## Cu2V6O15 (C2/m), (401) surface
r2SCAN meta-GGA results
surface energy: 0.56 J m-2

## LiGeTe2 (P2/m), (10-1) surface
r2SCAN+rVV10 results
surface energy: 0.26 J m-2

## (1 1 0) Fe6Al2C surface (Fm-3m, #225)
GGA-PBEsol results
surface energy: 2.69 J m-2

## Pd7B3 (P63mc), (11-22) surface
r2SCAN meta-GGA results
surface energy: 1.64 J m-2

## IrO(OH) (Pmn21, #31), (1 1 0) surface plane
r2SCAN+rVV10 results
surface energy: 1.92 J m-2

## (1 0 0) CsAgSn2 surface (Fd-3m, #227)
r2SCAN meta-GGA results
surface energy: 0.29 J m-2

## (1 0 0) ZnNiCr4Te8 surface (F-43m, #216)
r2SCAN meta-GGA results
surface energy: 0.47 J m-2

## (3 1 0) ordered Rb3AsTe0.5Se1.5S2 surface (Cm, #8)
r2SCAN meta-GGA results
surface energy: 0.21 J m-2